Simulation summary

compound & symmetry & case & functional & remark & result & measured \\
\hline
InGaSbBi & R3m & (11-20) surface, 6.8 Å film & DFT-LDA & - & workfunction 4.49 eV & - \\
tetragonal diiron arsenide (100) & P4/nmm & 3.7 Å thick & r2SCAN meta-GGA & - & workfunction 4.73 eV & - \\
Hf2 N4 Ti1 Zr3 & Cm & - & PET-OMat-S (machine-learned potential) & - & B$_0$ 177 GPa & - \\
MgGeO3 & Cm & - & GGA-PBEsol & - & formation energy -2.00 eV per atom & MgGeO3 (phase not stated): formation enthalpy = -1208.3 kJ/mol, or -2.5046 eV/atom (298 K) \\
ordered Cd$_{0.5}$Zn$_{0.5}$Te (110) & I$\bar{4}$2d & 4.4 Å thick & GGA-PBE & - & IP 5.46 eV & - \\
PtPdSi & P-62m & (10-10) surface, 22.2 Å film & GGA-PBEsol & - & mean NN distance 2.424 Å; film thickness t from the outermost nuclear positions 20.70 Å; shortest interatomic distance d$_{min}$ 2.333 Å & - \\
manganese telluride (11$\bar{2}$0) & P6$_3$/mmc & 8.1 Å thick & DFT-LDA & doubtful & electronic DOS in a window of about ±0.4 eV centered on the Fermi energy 1.198 states/eV per atom & - \\
2H-tin disulfide & P$\bar{3}$m1 & - & PBE+D3 & - & V/N 23.2 Å3/atom & - \\
As1 Ga1 In1 Sb1 & P3m1 & neutral point defect Va$_{As}$ (next to 4 In), 36-atom host supercell, chemical potentials taken from the elemental phases & GGA-PBE & doubtful & defect formation enthalpy ΔH$_f$ 2.08 eV & - \\
Al1 As3 Ga2 (11$\bar{2}$0) & P3m1 & 8.1 Å thick & GGA-PBE & - & electron affinity (EA) 3.99 eV & - \\
Ag2LiCl2Br & P3m1 & (11-20) surface, 5.8 Å film & GGA-PBE & - & IP 6.35 eV & - \\
zinc-blende tin carbide (110) & - & slab thickness 10.7 Å, H-passivated & GGA-PBEsol & - & electron affinity (EA) 2.80 eV & - \\
CuPt-ordered GaAlAs2 & R3m & Si substituting for Ga, 1 in 7 & GGA-PBE & doubtful: it includes the strain energy of another functional's geometry & substitution energy E$_{sub}$ 1.44 eV & - \\
Al1 Ga1 In2 N4 & Pm & - & r2SCAN meta-GGA & - & theoretical maximum gap around the Fermi energy 1.292 eV; theoretical energy of the lowest unoccupied state relative to the highest occupied state 1.292 eV & - \\
Pt2Ni2Ga3Al3 & Pm & - & r2SCAN meta-GGA & - & electronic DOS in a window of about ±0.4 eV centered on the Fermi energy 0.221 states/eV per atom & - \\
wurtzite silicon carbide & - & neutral point defect C$_{Si}$, C-rich case, periodic cell with 36 atoms & PBEsol+D3(BJ) & - & defect formation enthalpy ΔH$_f$ 2.94 eV & - \\
ordered Mg$_{0.5}$Zn$_{0.5}$O (11$\bar{2}$0) & P3m1 & 8.2 Å thick & GGA-PBEsol & - & mean NN distance 1.921 Å; film thickness t from the outermost nuclear positions 6.528 Å; shortest interatomic distance d$_{min}$ 1.861 Å & - \\
C1 K1 (100) & Immm & 9.3 Å thick & GGA-PBEsol & - & γ$_{surf}$ 0.30 J/m2 & - \\
Hg2 Mg2 Se1 Te3 & Pm & - & GGA-PBEsol & - & formation energy -0.50 eV per atom & - \\
C2 Si1 Ta1 & P3m1 & point defect In$_{Ta}$ (site 1 of 4), 1 of 12 replaced & GGA-PBEsol & - & substitution energy E$_{sub}$ 1.06 eV & - \\
ordered In$_{0.5}$Al$_{1.5}$O$_3$ & R3 & point defect Cd$_{In}$, 1 of 4 replaced & GGA-PBE & - & substitution energy E$_{sub}$ 2.92 eV & - \\
hafnium trisulfide & P2$_1$/m & point defect Sc$_{Hf}$, +1.5% (001) epitaxial strain, dopant fraction 1/8 & PBE+D3(BJ) & doubtful & net spin magnetisation per cell 0.312 μB; highest spin magnetic moment among all atomic sites 0.025 μB & - \\
lanthanum oxide & P6/mmm & point defect N$_{O}$, 1 of 18 replaced & PBE0 & doubtful & theoretical maximum gap around the Fermi energy 3.138 eV & undoped La2O3 (P-3m1): band gap = 5.7 eV \\
Ag3 Bi2 In1 O6 & C2/m & - & SevenNet-0 (machine-learned potential) & - & V/N 17.7 Å3/atom & - \\